Calculated properties

Crystal, Symmetry, Case, Functional, Result
NiIr7, Fm-3m, (331) surface, DFT-r2SCAN, surface formation energy 2.82 J/m²
Zn2InN, Pmc21, -, DFT-r2SCAN, calculated energy gap 0.00 eV
ordered Mg0.6Cd0.4O, P21/m, nonmagnetic calculation, DFT-r2SCAN, mean atomic volume 11.0 Å^3/atom
SbBrCl6, C2/m, -, optB86b-vdW, net spin moment 0.00 Bohr magnetons per atom
Mg2Ta2O7, P-1, nonmagnetic calculation, DFT-r2SCAN, mass per unit volume 6.99 g/cm3; E_coh per atom 6.63 eV/atom
Rh3Si5, C2/m, no spin, DFT-r2SCAN, mass per unit volume 6.23 g/cm3; E_coh per atom 5.46 eV/atom; electronic DOS g(E_F) 0.164 per eV per atom
NaFe3Pt2O9, P63/mcm, -, r²SCAN+U, mean atomic volume 11.1 Å^3/atom
Lu3Cu8O16, P-4, -, r²SCAN+U, mass per unit volume 7.31 g/cm3; energy relative to competing phases 98 meV atom⁻¹